| Compound | Case | Functional | Remark | Result |
|---|---|---|---|---|
| amorphous InGaZnO4 quenched at 3 K/ps | O atom (bonded to 1 In, 1 Ga and 2 Zn; 3.25 Å from the defect) at an O vacancy (charge 0; the missing O was bonded to 2 Ga and 2 Zn; nearest metals Ga at 1.5 Å, Zn at 1.8 Å, Zn at 1.9 Å, Ga at 2.4 Å and Zn at 3.5 Å) | LAK on r2SCAN geometries | such values missed their lab check; a learned potential made the glass | ¹⁷O QCC (C_Q) -2.23 MHz |
| amorphous InGaO_x (In/Ga = 3/1) | O atom (bonded to 4 In at 2.22 to 2.31 Å), pristine, quenched model 1 | r2SCAN | such values missed their lab check; a learned potential made the glass | ¹⁷O QCC (C_Q) 1.38 MHz; EFG tensor asymmetry 0.13 |
| amorphous indium gallium zinc oxide with an atomic ratio of In:Ga:Zn = 3:1:2 | O atom (bonded to 1 In and 2 Zn at 1.92 to 2.04 Å), pristine, quenched model 7 | LAK on r2SCAN geometries | such values missed their lab check; a learned potential made the glass | ¹⁷O QCC (C_Q) 2.79 MHz |
| amorphous indium gallium zinc oxide with an atomic ratio of In:Ga:Zn = 10:1:1 | O atom (bonded to 3 In; to 4 In without the defect; 3.20 Å from the defect) at an O vacancy (charge +2; the missing O was bonded to 2 In and 1 Ga; nearest metals In at 2.0 Å, In at 2.2 Å, Ga at 2.3 Å, In at 3.6 Å and Zn at 3.8 Å) | HSE06 on r2SCAN geometries | such values missed their lab check; a learned potential made the glass; includes a lasting rearrangement of the glass | ¹⁷O QCC (C_Q) 4.85 MHz |
| amorphous indium gallium zinc oxide with an atomic ratio of In:Ga:Zn = 1:1:2 | O atom (bonded to 1 In, 1 Ga and 1 Zn at 1.88 to 2.13 Å), pristine, quenched model 1 | r2SCAN with semicore states | such values missed their lab check; a learned potential made the glass; the sign means little, as η is near 1 | ¹⁷O QCC (C_Q) -2.55 MHz |
| amorphous indium gallium zinc oxide with an atomic ratio of In:Ga:Zn = 2:1:1 | O atom (bonded to 1 In and 2 Ga; 2.92 Å from the defect) at an O vacancy (charge 0; the missing O was bonded to 3 In and 1 Zn; nearest metals Zn at 1.8 Å, In at 1.9 Å, In at 2.1 Å, In at 2.2 Å and In at 3.6 Å) | HSE06 on r2SCAN geometries | such values missed their lab check; a learned potential made the glass; includes a lasting rearrangement of the glass | ¹⁷O QCC (C_Q) 5.19 MHz |
| amorphous In-Ga-Zn oxide (In:Ga:Zn = 2:1:3) | O atom (bonded to 1 In, 1 Ga and 1 Zn; 3.19 Å from the defect) at an O vacancy (charge +2; the missing O was bonded to 2 In, 1 Ga and 1 Zn; nearest metals In at 2.2 Å, Ga at 2.3 Å, In at 2.3 Å, Zn at 2.9 Å and Zn at 3.4 Å) | LAK on r2SCAN geometries | such values missed their lab check; a learned potential made the glass; includes a lasting rearrangement of the glass | ¹⁷O QCC (C_Q) 3.43 MHz |
| amorphous InGaO_x (In/Ga = 1/1) | O atom (bonded to 2 In and 1 Ga at 1.80 to 2.22 Å), pristine, quenched model 4 | r2SCAN | such values missed their lab check; a learned potential made the glass | ¹⁷O QCC (C_Q) 4.74 MHz; EFG tensor asymmetry 0.81 |